First-principles data

Si, substitutional Ti atom (Ti_Si), charge -1, spin 1/2, about D2d symmetry, nucleus: Si with 4 Si at 2.35 to 2.36 Å, 7.71 Å from the atom with the most spin, mean of 4 alike by r2SCAN on HSE06 geometries (remark: sensitive to the k-mesh) → net unpaired spin inside the atomic Voronoi polyhedron -0.001 electrons
AlN, native N interstitial (N_i), charge -2, spin 1/2, about Cs symmetry, nucleus: Al with 5 N at 1.92 to 2.06 Å, 1.97 Å from the atom with the most spin by DD-PBE0 on HSE06 geometries (remark: this charge is never the stable one) → net unpaired spin inside the atomic Voronoi polyhedron 0.017 electrons
4H-SiC, complex of a native C interstitial and N at an interstitial site (C_i–N_i), 4H polytype, charge 0, spin 1/2, about C1 symmetry, nucleus: Si with 4 C at 1.84 to 1.89 Å, 2.75 Å from the atom with the most spin by DD-PBE0 on HSE06 geometries (remark: this charge is never the stable one) → net unpaired spin inside the atomic Voronoi polyhedron 0.039 electrons
rutile SnO2 (P42/mnm), Al on Sn's site next to a vacancy of O, charge +2, spin 1/2, about Cs symmetry, nucleus: Sn with 6 O at 2.04 to 2.08 Å, 4.63 Å from the atom with the most spin by r2SCAN on HSE06 geometries → net unpaired spin inside the atomic Voronoi polyhedron -0.001 electrons